Calculated properties

Crystal & Symmetry & System & Functional & Four-phonon contribution to the total scattering rate of heat-carrying phonons at 300 K with one element's mass modified (BTE, r2SCAN) [%] & κ-weighted median phonon MFP at 300 K with mass substitution on one element (Boltzmann transport, r2SCAN meta-GGA) [nm] & κ$_{L}$ along a at 300 K (BTE, r2SCAN, one element's mass modified) [W/(m·K)] & b-axis lattice thermal conductivity at 300 K (BTE, r2SCAN) with the atomic mass of one element changed [W/(m·K)] & κ$_{L}$ along c at 300 K (r2SCAN BTE, mass of one atomic species changed) [W/(m·K)] \\
\hline
Hg$_{2}$BeTe$_{3}$ & Cmc2$_{1}$ & temperature: 300, mass of: Hg, mass: 24.3 & Boltzmann equation in r²SCAN+rVV10, with Hg's mass set to 24.3 & 30.4 & 24.1 & 1.69 & 1.84 & 1.99 \\
HgCd2Se3 & Cc & temperature: 300, mass of: Hg, mass: 112.4 & Boltzmann equation in r²SCAN+rVV10, with Hg's mass set to 112.4 & 43.1 & 17.2 & 1.23 & 1.08 & 1.14 \\